PaSe$_{2}$BrCl in P$\bar{1}$ by r2SCAN+rVV10 => average Bader volume per Pa atom 19.7 Å^3, average Bader volume per Se atom 31.5 Å^3, average Bader volume per Br atom 35.8 Å^3, average Bader volume per Cl atom 29.9 Å^3
Hf4Ir3Zn in I4/mmm by DFT (r2SCAN) => unscreened plasma energy of the conduction electrons 3.81 eV, lowest of the three principal unscreened plasma energies 3.58 eV, lowest plasmon energy ħω_pl 15.42 eV, −ε′/ε″ (633 nm) 0.12, α$_{s}$ (opaque sample) 46 %, T$_{vis}$ of a 10 nm film 33 %
C$_{16}$H$_{14}$N$_{2}$OS in P2$_{1}$ by r2SCAN+rVV10 => E$_{form}$ 0.00 eV atom⁻¹
SrNiSn$_{3}$ intermetallic in Cmmm by DFT (r2SCAN) => Sr 4d PDOS at E$_{F}$ (states/eV/Sr atom) 0.35, Ni 3d PDOS at E$_{F}$ (states/eV/Ni atom) 0.47, Sn 5s PDOS at E$_{F}$ (states/eV/Sn atom) 0.031, Sn 5p PDOS at E$_{F}$ (states/eV/Sn atom) 0.29
C$_{14}$H$_{28}$MnN$_{6}$O$_{4}$S$_{2}$ in P$\bar{1}$ by hybrid DFT (HSE06) => calculated energy gap 4.81 eV
HfNiSi in F-43m by DFT (r2SCAN) => cohesive energy including spin-orbit coupling 5.93 eV atom⁻¹
TlSbF6 in R-3m by DFT (r2SCAN) => bulk elastic modulus 21 GPa
Ti$_{5}$TaRh$_{6}$ intermetallic in Immm by DFT (r2SCAN) => magnetic moment per atom 0.00 μ_B/atom
Tl3Bi3PuS8 in R-3m by r2SCAN+rVV10 => maximum spin moment within an atomic sphere 4.09 μB
ScAuSi in P21/m by hybrid DFT (HSE06) => bandgap calculated with spin–orbit coupling (SOC) 0.00 eV
C$_{24}$H$_{36}$CoN$_{2}$O$_{8}$ in P1 by r2SCAN+rVV10 => m$_{h}$* along a 49 mₑ
C$_{3}$H$_{5}$CuN$_{4}$S in P2$_{1}$/c by r2SCAN+rVV10 => average Cu Bader charge 0.73 e, average C Bader charge 0.27 e, average N Bader charge -0.47 e, average H Bader charge 0.04 e, average S Bader charge 0.12 e
yttrium rhodium antimonide Y$_{4}$Rh$_{7}$Sb$_{6}$ in Im$\bar{3}$m by DFT (r2SCAN) => Y 4d PDOS at E$_{F}$ (states/eV/Y atom) 0.39, Rh 4d PDOS at E$_{F}$ (states/eV/Rh atom) 0.62, Sb 5s PDOS at E$_{F}$ (states/eV/Sb atom) 0.049, Sb 5p PDOS at E$_{F}$ (states/eV/Sb atom) 0.25
LaAu$_{4}$Ga$_{4}$ intermetallic in P4$_{2}$/nmc by DFT (r2SCAN) => absorption cross section per unit volume of a small sphere in water from 400 to 700 nm 13 μm²/μm³, absorption cross section per unit volume of a small sphere in water from 700 to 1350 nm 3.8 μm²/μm³
TiMo$_{2}$Sn intermetallic in Ama2 by DFT (r2SCAN) => mean atomic volume 16.7 Å3/atom
thallium indium protactinium selenide TlIn$_{2}$PaSe$_{4}$ in P2/m by r2SCAN+rVV10 => average Bader volume per Tl atom 29.9 Å^3, average Bader volume per In atom 26.0 Å^3, average Bader volume per Pa atom 21.4 Å^3, average Bader volume per Se atom 31.8 Å^3